## Sr2OTe (P4/nmm), electrons as charge carriers
HSE06 with spin–orbit coupling results
S at carrier concentration 1e+18 cm⁻³ and T = 600 K: -472 μV K⁻¹
S at carrier concentration 1e+19 cm⁻³ and T = 600 K: -278 μV K⁻¹
S at carrier concentration 1e+20 cm⁻³ and T = 600 K: -110 μV K⁻¹

## YF3 (P63/m), hole-type charge carriers
r2SCAN with spin–orbit coupling results
S at carrier concentration 1e+18 cm⁻³ and T = 600 K: 811 μV K⁻¹
S at carrier concentration 1e+19 cm⁻³ and T = 600 K: 613 μV K⁻¹
S at carrier concentration 1e+20 cm⁻³ and T = 600 K: 415 μV K⁻¹
S at carrier concentration 1e+21 cm⁻³ and T = 600 K: 224 μV K⁻¹

## Cu2GaAlO4 (P-3m1), holes
r2SCAN with spin–orbit coupling results
S at carrier concentration 1e+18 cm⁻³ and T = 600 K: 886 μV K⁻¹
S at carrier concentration 1e+19 cm⁻³ and T = 600 K: 688 μV K⁻¹
S at carrier concentration 1e+20 cm⁻³ and T = 600 K: 489 μV K⁻¹
S at carrier concentration 1e+21 cm⁻³ and T = 600 K: 288 μV K⁻¹

## TaAlBaO5 (C2/c), hole-type charge carriers
HSE06 with spin–orbit coupling results
S at carrier concentration 1e+18 cm⁻³ and T = 600 K: 779 μV K⁻¹
S at carrier concentration 1e+19 cm⁻³ and T = 600 K: 581 μV K⁻¹
S at carrier concentration 1e+20 cm⁻³ and T = 600 K: 383 μV K⁻¹
S at carrier concentration 1e+21 cm⁻³ and T = 600 K: 189 μV K⁻¹